| Compound | Symmetry | Case | Theory | Remark | Result |
|---|---|---|---|---|---|
| orthorhombic Ag1 Al4 Co2 Ni1 | Cmmm, #65 | - | PBEsol | - | lowest optical phonon at the zone centre (negative if imaginary) 92.37 cm⁻¹ |
| (010)-oriented orthorhombic Ge4 Sc1 Ti1 surface | Amm2, #38 | 9.3 Å thick layer | HSE06 | - | work function 4.22 eV |
| Y3MnAl3Si2 | P-62m | (10-10) surface, 5.9 Å film | HSE06 | not the ground state | calculated band gap 0.00 eV |
| rhombohedral C1 Si6 | R3m, #160 | Ge atom occupying a C lattice site (GeC) (site 1 of 2), 1 of 8 replaced | r2SCAN | - | lattice constant a 3.674 Å; lattice constant c 63.47 Å; mean distance from the doped site to its 4 nearest neighbours 2.419 Å; change in volume per atom 2.113 % |
| Ba1 Ga2 Si2 Sr2 | - | (010) slab, ~12 Å thick, indexed on the ordered crystal's axes | rev-vdW-DF2 | - | density of states within about 0.2 eV of the Fermi level 0.563 states/eV per atom |
| orthorhombic Al3 As2 In1 Sb2 | Cmm2, #35 | neutral As vacancy defect (VAs), vs. pure elements, 32 atoms/cell | PET-OMat-S (machine-learned potential) | - | formation energy 3.00 eV |
| (001)-oriented tetragonal Te4 Zr5 surface | I4/m, #87 | 7.6 Å thick layer | r2SCAN | - | calculated band gap 0.00 eV |
| rhombohedral C5 Hf2 Nb2 Ti1 | R3m, #160 | neutral Hf vacancy defect (VHf) (site 2 of 2), vs. pure elements, 40 atoms/cell | r2SCAN | - | formation energy 6.71 eV |
| tetragonal Ag1 Al1 Cd1 Hg1 Te4 | I$\bar{4}$, #82 | - | LDA | - | transverse speed of sound in a polycrystal 1.571 km/s; elastic Debye temperature 166.9 K |
| (010)-oriented monoclinic Co1 Ni1 Zr2 surface | P2$_{1}$/m, #11 | 4.0 Å thick layer | r2SCAN | - | work function 3.93 eV |
| SrCaAuAg | - | (110) film, about 8 Å thick, with Cu for the outermost Ag | MS-PBEl | - | calculated band gap 0.00 eV |
| Zr$_{3}$C$_{2}$Sn MAX phase | - | neutral C vacancy defect (VC), vs. pure elements, 36 atoms/cell | HSE06 | doubtful: it includes the strain energy of another functional's geometry | formation energy 2.93 eV |
| monoclinic C1 Ge2 Si3 | Cm, #8 | neutral Si vacancy defect (VSi) (site 3 of 3), supercell of 36 atoms | GFN1-xTB (tight binding) | - | density of states within about 0.4 eV of the Fermi level 0.289 states/eV per atom |
| monoclinic Hf2 P4 Sc1 Y1 | P2/m, #10 | neutral Hf-on-Sc antisite defect (HfSc), supercell of 32 atoms | r2SCAN | - | mean outward shift of the defect site's first shell of neighbours -0.019 Å; largest shift of a host atom 0.032 Å |
| (100)-oriented orthorhombic Pb1 S2 Sn1 surface | Pmmn, #59 | 4.1 Å thick layer | vdW-DF-cx | doubtful: it includes the strain energy of another functional's geometry | surface energy 0.32 J/m² |
| tetragonal V1 W2 | I4/mmm, #139 | Ti atom occupying a vanadium lattice site (Ti$_\text{V}$), 1 of 9 replaced | HSE06 | - | substitution energy 0.54 eV |